La4Ge2As (I-42d), Ga substituting for Ge, 1 in 8 / PET-OMat-S (machine-learned potential) / substitution energy: 0.9 eV
Ba8IrSr6 (R-3, No. 148), rubidium on the barium site (Rb_Ba) (12-fold site), 1 in 16 / DFT (PBEsol) / substitution energy: 0.3 eV
CdClI, fluorine on the chlorine site (F_Cl) in a sheet, 1 in 12 / DFT (PBEsol) / substitution energy: -1.4 eV
B2 cobalt monosilicide, molybdenum on the cobalt site (Mo_Co), 1 in 16 / r2SCAN meta-GGA / substitution energy: 0.5 eV
Hf2N8TaZr5 (P1, No. 1), carbon on the nitrogen site (C_N) (site 8 of 8), 1 in 16 / MACE-MPA-0 (machine-learned potential) / substitution energy: 1.5 eV
wolframite indium orthoniobate, molybdenum on the niobium site (Mo_Nb), 1 in 4 / DFT (PBEsol) / substitution energy: 3.2 eV
Nb2P4TaW (Pmm2, No. 25), hafnium on the niobium site (Hf_Nb) (site 2 of 2), 1 in 8 / DFT (PBEsol) / substitution energy: -0.3 eV
ScTiCo2 (P4/mmm), Nb substituting for Sc, 1 in 8 / BEEF-vdW (remark: doubtful: it includes the strain energy of another functional's geometry) / substitution energy: 0.9 eV
Al4As5Ga2Sb (R3, No. 146), boron on the gallium site (B_Ga) (next to 4 As), 1 in 8 / r2SCAN meta-GGA / substitution energy: 2.0 eV
TiV (P4/nmm, No. 129), niobium on the titanium site (Nb_Ti), 1 in 16 / PET-OMAD-S (machine-learned potential) / substitution energy: 0.0 eV
CaCu2Mg2 (I4/mmm, No. 139), cobalt on the copper site (Co_Cu), 1 in 10 / DFT (PBEsol) / substitution energy: 0.9 eV
Al3N2P (I-4m2), Se substituting for P, 1 in 9 / PET-OMat-S (machine-learned potential) / substitution energy: -0.2 eV
cubic tantalum(IV) carbide, titanium on the tantalum site (Ti_Ta), 1 in 27 / r²SCAN+SOC / substitution energy: -1.1 eV
Hf3NiSi3 (C2/m, No. 12), germanium on the silicon site (Ge_Si) (next to 7 Hf, 1 Ni and 1 Si), 1 in 18 / r²SCAN+SOC (remark: doubtful: it includes the strain energy of another functional's geometry) / substitution energy: 0.4 eV
GaMn2Ta (P4/mmm, No. 123), scandium on the tantalum site (Sc_Ta), 1 in 8 / GAM (remark: doubtful: it includes the strain energy of another functional's geometry) / substitution energy: -0.1 eV
Fe5Ni4 (I4/mmm, No. 139), cobalt on the iron site (Co_Fe) (next to 4 Fe and 8 Ni), 1 in 15 / PET-OMat-S (machine-learned potential) / substitution energy: -0.2 eV
ZrPtSi2 (Cmcm), Ga substituting for Si (3-fold site), 1 in 36 / r²SCAN+D3(BJ)-ATM+SOC (remark: doubtful: it includes the strain energy of another functional's geometry) / substitution energy: 0.5 eV
YScHf2P4 (P2/m), As substituting for P (next to 3 Hf, 1 Sc and 2 Y), 1 in 16 / r²SCAN+SOC (remark: doubtful: it includes the strain energy of another functional's geometry) / substitution energy: 0.4 eV
SeZn4Zr3 (I4/mcm, No. 140), phosphorus on the selenium site (P_Se), 1 in 4 / SevenNet-l3i5 (machine-learned potential) / substitution energy: -0.4 eV
Mg5PtRh2 (Pbam, No. 55), cobalt on the platinum site (Co_Pt), 1 in 4 / r2SCAN meta-GGA / substitution energy: 2.8 eV
Al3AsInSb3 (P1, No. 1), sulfur on the arsenic site (S_As), 1 in 4 / PET-OMAD-S (machine-learned potential) / substitution energy: -0.3 eV
two-layer pseudowollastonite (monocalcium silicate), iron on the silicon site (Fe_Si) (site 1 of 2), 1 in 6 / HSE06 hybrid DFT / substitution energy: 5.9 eV
CaMgYZn (F-43m), Al substituting for Zn, 1 in 8 / AM05 (remark: doubtful: it includes the strain energy of another functional's geometry) / substitution energy: -0.5 eV
RhTi2 (I4/mmm, No. 139), hafnium on the rhodium site (Hf_Rh), 1 in 9 / r2SCAN meta-GGA / substitution energy: 3.3 eV